Computed values

Within GGA-PBEsol, Sc4CP2 (space group #55) is found to have a density of states within about 0.4 eV of the Fermi level of 0.628 states/eV per atom, a shear modulus (Hill average) of 65.23 GPa, a Young's modulus (Hill average) of 163.1 GPa, a Poisson's ratio (Hill average) of 0.250, a longitudinal speed of sound in a polycrystal of 7.517 km/s and a transverse speed of sound in a polycrystal of 4.339 km/s.

Y-site Ta (Ta_Y) in LaYPd6 (space group #123) (1 of 4 replaced) was studied in GGA-PBEsol, where its density of states within about 0.4 eV of the Fermi level equals 0.306 states/eV per atom.

Within MS-B86bl, V15Ru (space group #221) is found to have a density of states within about 0.4 eV of the Fermi level of 1.463 states/eV per atom.

Within GGA-PBEsol, MnFeCo4Ni4 (space group Pmm2) (remark: doubtful) is found to have a density of states within about 0.4 eV of the Fermi level of 1.246 states/eV per atom, a spin polarisation near the Fermi level of -45.49 %, a shear modulus (Hill average) of 125.5 GPa, a Young's modulus (Hill average) of 316.9 GPa, a largest spin moment on one atom of 1.971 μB and an energy of mixing from MnFe5Ni4 and MnCo5Ni4 in the Pmmm structure of 2.497 meV/atom.

L12 TiIr3 (space group Pm-3m) was studied in r²SCAN, where its density of states within about 0.4 eV of the Fermi level equals 0.699 states/eV per atom.

Neutral antisite Ni on the N sublattice (Ni_N) in La2NiN2 (space group #139) (supercell of 25 atoms) was studied in r²SCAN, where its density of states within about 0.4 eV of the Fermi level equals 0.304 states/eV per atom.

Sr4Fe3IrSi4 (space group #115) was studied in MN15-L, where its density of states within about 0.4 eV of the Fermi level equals 0.752 states/eV per atom.

Within GGA-PBEsol, a neutral native Ac interstitial (Ac_i) in Ac4CoCl5 (space group #12) (supercell of 30 atoms) is found to have a density of states within about 0.4 eV of the Fermi level of 0.516 states/eV per atom, a spin polarisation near the Fermi level of 3.21 % and a largest spin moment on one atom of 0.093 μB.

Within r²SCAN+SOC, Nb-site Lu (Lu_Nb) in anti-NiAs-type NbN (1 of 18 replaced) is found to have a density of states within about 0.4 eV of the Fermi level of 0.258 states/eV per atom.

Ta-site Ru (Ru_Ta) (10-fold site) in Ta2Si (space group #62) (1 of 16 replaced) was studied in rev-vdW-DF2, where its density of states within about 0.4 eV of the Fermi level equals 0.494 states/eV per atom.

Ag-site In (In_Ag) (8-fold site) in Mg5Ag4Cu (space group #123) (1 of 16 replaced) was studied in r²SCAN, where its density of states within about 0.4 eV of the Fermi level equals 0.268 states/eV per atom.

Within OFR2, neutral antisite Ag on the Ti sublattice (Ag_Ti) (next to 6 Ag and 8 Ti) in Ti3Ag4 (space group #139) (supercell of 35 atoms) is found to have a density of states within about 0.4 eV of the Fermi level of 0.696 states/eV per atom, a spin polarisation near the Fermi level of 7.86 %, a net spin moment of the cell of 5.109 μB and a largest spin moment on one atom of 0.660 μB.

Within r²SCAN, TaWMo2N4 (space group C2) is found to have a density of states within about 0.4 eV of the Fermi level of 0.503 states/eV per atom.

Within HSE, neutral antisite Au on the Al sublattice (Au_Al) in ZrNiAuAl (space group #187) (supercell of 32 atoms) is found to have a density of states within about 0.4 eV of the Fermi level of 0.362 states/eV per atom.

Within optPBE-vdW, Cu-site Zn (Zn_Cu) in Ca3Pt3Cu (space group #63) (1 of 6 replaced) is found to have a density of states within about 0.4 eV of the Fermi level of 0.400 states/eV per atom.

Y2N (space group #141) was studied in DFT-LDA, where its density of states within about 0.4 eV of the Fermi level equals 0.884 states/eV per atom.

Within rMS-RPBEl, NbW3Se7Te (space group #156) is found to have a density of states within about 0.4 eV of the Fermi level of 0.284 states/eV per atom.

Within HSE, Ba4RhO6 (space group I4/mmm) (remark: doubtful: the run may have ended in a false, metastable or unconverged electronic or spin state) is found to have a density of states within about 0.4 eV of the Fermi level of 0.287 states/eV per atom.

A neutral vacant Cu site (Va_Cu) (site 4 of 4) in PtPd2Cu9 (space group #123) (supercell of 48 atoms) was studied in r²SCAN, where its density of states within about 0.4 eV of the Fermi level equals 0.385 states/eV per atom.

Sc2IrAg (space group #123) was studied in DFT-LDA, where its density of states within about 0.4 eV of the Fermi level equals 0.650 states/eV per atom.

Sc-site Ta (Ta_Sc) in LaSc2Ga2 (space group #139) (1 of 10 replaced) was studied in HSE, where its density of states within about 0.4 eV of the Fermi level equals 0.651 states/eV per atom.

A neutral vacant Pt site (Va_Pt) in Pt2PdAu9 (space group #123) (supercell of 24 atoms) was studied in HSE, where its density of states within about 0.4 eV of the Fermi level equals 0.260 states/eV per atom.

A neutral interstitial H atom (H_i) in ThIrSi3 (space group #107) (supercell of 25 atoms) was studied in TASK, where its density of states within about 0.4 eV of the Fermi level equals 0.310 states/eV per atom.

Within optB88-vdW, Zn-site Au (Au_Zn) in Y4Ag3Zn (space group #123) (1 of 4 replaced) is found to have a density of states within about 0.4 eV of the Fermi level of 0.883 states/eV per atom.